DFT results

β-Si3N4(0001) with 6.0 NH2 and 6.0 NH per nm², surface N atom (bonded to 2 H and Si, and to Ru of the adsorbate; donating an H bond to N; 0.1 Å above the adsorbate-free surface's top heavy atom) beside the adsorbed product of the step Ru(dmbd)(CO)3 → Ru(dmbd)(CO)2* + CO (dmbd = 2,3-dimethylbutadiene), coverage 0.67 per nm²; r2SCAN on r2SCAN+rVV10 geometries (remark: the product may have lower forms); Bader charge on N in the ground state -1.54 e; QTAIM charge of N in the presence of the core hole, including the hole's charge -1.42 e